Computed values

[r²SCAN] oxygen vacancy near the a-SiO₂/a-InGaZnO₄ interface, 2.2 Å into the amorphous InGaZnO4 from interface 2, total charge 0, reaction: the O vacancy + H2 → 2 H on its cations (remark: one path at one site in one model; an end point may not be fully relaxed; the products have a lower arrangement; only H's modes are counted; not checked against measurements): ZPE(TS) − ZPE(initial state), H isotope = -0.108 eV, ΔZPE of the forward barrier for D = -0.076 eV, ZPE correction to the reverse activation energy (H) = -0.069 eV, change in reverse barrier height due to zero-point energy, D case = -0.049 eV, zero-point energy correction to the reaction energy, with hydrogen = -0.039 eV, reaction ZPE change, products minus reactants, with D = -0.027 eV
[r²SCAN] a regular Zr-O bond near the interface of amorphous ZrO2 on amorphous SiO2, 2.1 Å into the amorphous ZrO2 from interface 1, total charge 0, reaction: Zr-O + H2O → Zr-OH + H-O (remark: one path at one site in one model; the bonds that change differ from those named; an end point may not be fully relaxed; may include a change elsewhere in the stack; more than one step, with one saddle converged; the path dips below its end; only H's modes are counted, with one too many at the saddle; not checked against measurements): ZPE(TS) − ZPE(initial state), H isotope = -0.008 eV, ΔZPE of the forward barrier for D = -0.006 eV, ZPE correction to the reverse activation energy (H) = 0.003 eV, change in reverse barrier height due to zero-point energy, D case = 0.002 eV, zero-point energy correction to the reaction energy, with hydrogen = -0.010 eV, reaction ZPE change, products minus reactants, with D = -0.007 eV